{"compound": "monoclinic ordered W0.5Mo0.5SSe", "space_group": "#8", "system": "free-standing 2D crystal, 2-layer-thick film", "method": "HSE06@PBE", "remark": "doubtful", "EA [eV]": 3.7}
{"compound": "Na2Te (sodium telluride)", "system": "(110) slab, thickness ≈ 8 Å", "method": "DFT (r2SCAN)", "ionisation energy [eV]": 4.8}
{"compound": "trigonal Cd4MgZnSe2Te4", "space_group": "#156", "method": "AM05", "remark": "doubtful: it includes the strain energy of another functional's geometry", "formation energy per atom [eV per atom]": -0.5}
{"compound": "monoclinic BiSbSeTe2", "space_group": "#11", "system": "free-standing 2D crystal, 1 layer thick", "method": "SCAN", "ionisation energy [eV]": 5.2}